Simulation summary

Al₉Cu₄Ir₂ in P-3m1, No. 164; SevenNet-0 (machine-learned potential); lowest optical phonon at the zone centre (negative if imaginary): 31.09 cm⁻¹
Sr3Hf2Se7 in I4/mmm; PET-OMat-S (machine-learned potential); lowest optical phonon at the zone centre (negative if imaginary): -58.07 cm⁻¹
Mo2W5 in R-3m; DFT-HSE06; lowest optical phonon at the zone centre (negative if imaginary): 150.7 cm⁻¹
Ti4Mg3 in I4/mmm; EAM (force field); lowest optical phonon at the zone centre (negative if imaginary): 61.83 cm⁻¹
PdRhV₂ in P4/mmm, No. 123; DFT-PBEsol; lowest optical phonon at the zone centre (negative if imaginary): 106.5 cm⁻¹
Zn₂Hg₂CdTe₅ in R3m, No. 160; SevenNet-l3i5 (machine-learned potential); lowest optical phonon at the zone centre (negative if imaginary): 11.67 cm⁻¹
AlFeMn₂ in Fm-3m, No. 225; PET-OMat-S (machine-learned potential) (remark: not the ground state); lowest optical phonon at the zone centre (negative if imaginary): 224.2 cm⁻¹
MnFe₂ in Immm, No. 71; DFT-r2SCAN (remark: not the ground state; doubtful); lowest optical phonon at the zone centre (negative if imaginary): 123.9 cm⁻¹
Ti₅Pt₆W in Cmmm, No. 65; PET-OMat-S (machine-learned potential); lowest optical phonon at the zone centre (negative if imaginary): 60.12 cm⁻¹
Sc4AsSe3 in I4/mmm; DFT-PBEsol; lowest optical phonon at the zone centre (negative if imaginary): 84.10 cm⁻¹
Al₂NaLiSe₄ in I-42m, No. 121; DFT-PBEsol; lowest optical phonon at the zone centre (negative if imaginary): 68.50 cm⁻¹; mean electronic relative permittivity: 4.869; long-wavelength refractive index (mean over directions): 2.207
CuCo₅Ag₂ in Cmmm, No. 65; EAM (force field); lowest optical phonon at the zone centre (negative if imaginary): 69.38 cm⁻¹
K₂Te₅ in C2/m, No. 12; DFT-PBEsol; lowest optical phonon at the zone centre (negative if imaginary): 41.94 cm⁻¹
Ag2Te3 in Fdd2; DFT-r2SCAN; lowest optical phonon at the zone centre (negative if imaginary): 17.51 cm⁻¹
Ni₃PdTi₂HfAs₄ in Pm, No. 6; MACE-MPA-0 (machine-learned potential); lowest optical phonon at the zone centre (negative if imaginary): 82.70 cm⁻¹
AlAgSiSe₄ in I-4, No. 82; DFT-PBEsol; lowest optical phonon at the zone centre (negative if imaginary): 51.53 cm⁻¹; mean electronic relative permittivity: 7.586; long-wavelength refractive index (mean over directions): 2.754; birefringence (extraordinary less ordinary index): -0.038
PbCs₂F₆ in Fm-3m, No. 225, at the lattice parameters of Cs₂SnF₆; DFT-PBEsol; lowest optical phonon at the zone centre (negative if imaginary): 30.97 cm⁻¹; mean electronic relative permittivity: 2.284; long-wavelength refractive index (mean over directions): 1.511; birefringence (extraordinary less ordinary index): 0.000
Cu₄CdMg₂O₇ in R3m, No. 160; MACE-MPA-0 (machine-learned potential); lowest optical phonon at the zone centre (negative if imaginary): 27.48 cm⁻¹
Nb₃CaBa₂O₉ in P-3m1, No. 164; MACE-MPA-0 (machine-learned potential); lowest optical phonon at the zone centre (negative if imaginary): -110.2 cm⁻¹
C14H18Ag2Cl4N2 in C2/m; SevenNet-l3i5+D3(BJ) (machine-learned potential) (remark: doubtful: it relaxed to a cell whose proportions differ from the given one's by over 8%); lowest optical phonon at the zone centre (negative if imaginary): -246.5 cm⁻¹
LaAu2Hg2 in I4/mmm; DFT-HSE06; lowest optical phonon at the zone centre (negative if imaginary): 43.69 cm⁻¹
SbAs₇O₁₂ in P1, No. 1; SevenNet-0+D3(BJ) (machine-learned potential); lowest optical phonon at the zone centre (negative if imaginary): 36.74 cm⁻¹
PdNa₂Br₆ in R-3, No. 148; rev-vdW-DF2; lowest optical phonon at the zone centre (negative if imaginary): 42.60 cm⁻¹
W2Mo2CrN5 in P3m1; PET-OMat-S (machine-learned potential); lowest optical phonon at the zone centre (negative if imaginary): -44.35 cm⁻¹
SnInCuCo₃ in P3m1, No. 156; SevenNet-l3i5 (machine-learned potential); lowest optical phonon at the zone centre (negative if imaginary): 94.18 cm⁻¹
Mo₅CrTa₆ in Immm, No. 71; MACE-MPA-0 (machine-learned potential); lowest optical phonon at the zone centre (negative if imaginary): 111.0 cm⁻¹
Al₃Sc₂BN₆ in R3, No. 146; PET-OMat-S (machine-learned potential); lowest optical phonon at the zone centre (negative if imaginary): 189.7 cm⁻¹
CuPt₈ in I4/mmm, No. 139; PET-OMat-S (machine-learned potential); lowest optical phonon at the zone centre (negative if imaginary): 85.65 cm⁻¹
PdZrMg in P-62m, No. 189; DFT-HSE06; lowest optical phonon at the zone centre (negative if imaginary): 86.83 cm⁻¹
cinnabar-type HgSe, at 0.5 GPa; r2SCAN+D3(BJ); lowest optical phonon at the zone centre (negative if imaginary): 30.06 cm⁻¹
Ni₃Pd₂PtCo₄ in P4mm, No. 99; DFT-PBEsol; lowest optical phonon at the zone centre (negative if imaginary): 57.65 cm⁻¹
C5H5Br5 in P21/c, at 8 GPa; PET-OMAD-S+D3(BJ) (machine-learned potential); lowest optical phonon at the zone centre (negative if imaginary): -85.23 cm⁻¹